According to DFT (r2SCAN), scandium pyrosilicate (Sc$_{2}$Si$_{2}$O$_{7}$) in P2$_{1}$/c (remark: without LO-TO splitting) has a highest Γ-point phonon frequency of 1209 cm⁻¹.

According to DFT (r2SCAN), TiB3N4 in Pm (remark: without LO-TO splitting) has a highest Γ-point phonon frequency of 1234 cm⁻¹.

At the DFT (LDA) level, RuAgZn$_{2}$ in P4/mmm (in the RuCuZn$_{2}$ lattice) (remark: without LO-TO splitting) shows a highest Γ-point phonon frequency of 315 cm⁻¹.

According to MACE-MPA-0 (machine-learned potential), Ba$_{4}$Zr$_{3}$O$_{10}$ in I4/mmm (remark: without LO-TO splitting) has a highest Γ-point phonon frequency of 702 cm⁻¹.